DFT results

Formula  Symmetry  System  Theory  Theoretical minimum direct energy gap [eV]  expt.
ordered Mg0.75Hg0.25S  P-43m, no. 215  under 2 GPa pressure  DD-RSH-CAM  3.690  -
moissanite-6H (SiC)  -  (11-20) biaxial strain, ε = +3%  DFT-PBEsol  2.830  unstrained SiC (cubic, F-43m): smallest direct gap = 6.0 eV (300 K)
Sc3InN4  I4/mmm  at 6 GPa  DFT-HSE06  1.776  -
GaAl2As2Bi  Cm  on the lattice of GaAl2As2Sb  ωB97X  5.189  -
TiGeO4  Pmc2_1, no. 26  -  evGW0@PBEsol  6.199  -
Pb3O4  Pbam  +0.75% biaxial strain in the (100) plane  M06-SX  2.855  -
Cu2GeCl6  R-3, no. 148  at the lattice parameters of Cu2SnCl6  HSE06+D3  2.064  -
YScO3  R-3, no. 148  -  DFT-HSE06  6.332  -
In2S3  C2/c, no. 15  -  DFT-HSE06  1.612  In2S3 (β, I41/amd): smallest direct gap = 2.03 eV (300 K, optical)
NbCsBr6  R-3m, no. 166  -  DFT-HSE06  2.468  -
Li4BaBi2  R-3m  -  r2SCANh  1.617  -
1T-TiS2  -  +1% [11-20] uniaxial strain  HSE12s  1.258  -